Simulation summary

compound; symmetry; case; theory; remark; result
MoPt4Ni3; C2/m; -; r²SCAN; -; "lattice parameter along the a axis 5.413 Å; lattice parameter b 5.413 Å; unit-cell parameter c 7.925 Å"
Pt5Al; C2/m; Zn substituting for Pt (site 2 of 3), 1 in 30; r²SCAN; -; ΔE_sub -0.9 eV
ZrTi2VN4; F222; neutral Va_Zr, 32-atom cell; mBEEF; -; "density of electronic states g(E) within roughly 0.4 eV on either side of the Fermi level 0.293 states/eV per atom; total spin moment per cell 0.001 μ_B; largest atomic spin magnetic moment 2.011 μ_B"
NbMo2Pt4Al4; Cm; neutral Va_Mo (next to 6 Al and 6 Pt), 33-atom cell, from the pure elements; vdW-DF3-opt1; doubtful: it includes the strain energy of another functional's geometry; formation energy E_f 0.5 eV
HfZrSnN; P-6m2; neutral Va_Hf, 32-atom cell, from the pure elements; r2SCAN+SOC; doubtful: it includes the strain energy of another functional's geometry; formation energy E_f 1.6 eV
CaSc2Pt3; P4/mmm; -; WC; -; density of electronic states g(E) within roughly 0.4 eV on either side of the Fermi level 0.508 states/eV per atom
Zr3TaN4; R-3m; neutral Zr_Ta, 32-atom cell; r²SCAN; -; "average nearest-neighbor outward relaxation at the defect site 0.049 Å; largest host-atom relaxation distance 0.050 Å"
MnFeSn4; I422; (100) surface, 9.7 Å film; r²SCAN; -; calculated bandgap energy 0.0 eV
Sc6N5; C2/m; -; r²SCAN; -; formation energy from the elements -2.0 eV atom⁻¹
AcCd2BiO6; R3; Au_Cd (site 2 of 2), 1 in 6; SG4; -; ΔE_sub 2.7 eV
SrAuBi(110); F-43m; 10.0 Å film; LDA; doubtful: the gap is so narrow that the bands may be crossed or inverted; calculated bandgap energy 0.1 eV
Pd2CuSn; P4/mmm; neutral Va_Cu, 32-atom cell, from the pure elements; PBEsol; -; formation energy E_f 0.5 eV
DyNiSi2; Cmcm; (001) surface, 3.9 Å film; PBEsol; not the ground state; net magnetic moment μ 1.2 μB per atom
TiMoSe3Te; P3m1; S_Se (site 2 of 3), 1 in 12; r²SCAN; -; density of electronic states g(E) within roughly 0.4 eV on either side of the Fermi level 0.334 states/eV per atom
ordered Mg0.5Cd0.5S(100); P-4m2; 6.1 Å film; PBEsol; -; electron affinity (EA) 3.7 eV
TaSi4C5; P3m1; Sb_Ta, 1 in 4; SCAN; -; density of electronic states g(E) within roughly 0.4 eV on either side of the Fermi level 0.184 states/eV per atom
MoW2O8; Amm2; Nb_W (7-fold site), 1 in 6; HSE06; -; ΔE_sub -2.6 eV
ScMg2Cu2; P-1; -; r²SCAN; doubtful: a reported test of magnetic order or of stability may not show what is said of it; B0 68 GPa
ordered Cd0.625Hg0.375Se0.75Te0.25; P1; As_Te (next to 2 Cd and 2 Hg), 1 in 4; HSE06; -; "calculated max. energy gap near EF 0.380 eV; calculated occupied-unoccupied gap 0.000 eV"
InGeGaTe3; P3m1; -; PBEsol; -; lowest q = 0 optical phonon frequency ν_opt (minus sign if imaginary) 68.89 cm^-1
Ca6SeTe2S3; C2; -; LDA; -; calculated bandgap energy 1.6 eV
ordered Sn1.5Si0.5S3; R3; -; HSE06; -; harmonic mean of the directional hole effective masses 0.859 m_0
Ta4Nb2C3; P3m1; neutral Ta_Nb (site 1 of 2), 36-atom cell; r²SCAN; -; "average nearest-neighbor outward relaxation at the defect site -0.011 Å; largest host-atom relaxation distance 0.011 Å"
ordered InP0.4As0.4Sb0.2; Cm; -; PBEsol; -; B0 56 GPa
Ga6N2PAs3; P1; C_N (site 2 of 2), 1 in 4; HSE06; -; ΔE_sub 1.6 eV
BeCd3Te4; P-43m; -; r2SCAN+D3(BJ); -; "calculated max. energy gap near EF 1.691 eV; calculated occupied-unoccupied gap 1.691 eV"
TaMoN; P4/nmm; Ag_Mo, 25% Ag; r²SCAN; -; density of electronic states g(E) within roughly 0.4 eV on either side of the Fermi level 0.412 states/eV per atom
La2VPt3Si4; P-4m2; neutral Si_Pt (5-fold site), 30-atom cell; HSE06; -; "density of electronic states g(E) within roughly 0.4 eV on either side of the Fermi level 0.311 states/eV per atom; spin polarisation in the vicinity of the Fermi level 5.00 %; total spin moment per cell 7.555 μ_B; largest atomic spin magnetic moment 2.329 μ_B"
aluminum (Al); I4/mmm; Cd_Al, 1 in 36; LDA; doubtful: it includes the strain energy of another functional's geometry; ΔE_sub 0.5 eV
Na2RuF6; P-31m; neutral Ru_Na, 27-atom cell; BEEF-vdW; -; "density of electronic states g(E) within roughly 0.4 eV on either side of the Fermi level 0.429 states/eV per atom; spin polarisation in the vicinity of the Fermi level -88.21 %; total spin moment per cell 5 μ_B; largest atomic spin magnetic moment 1.197 μ_B"
YBiO2Se; Cmcm; -; HSE06; -; volume per atom 18 Å^3/atom
MnIr4(001); I4/m; 3.8 Å film; PBEsol; not the ground state; largest atomic spin magnetic moment 3.483 μ_B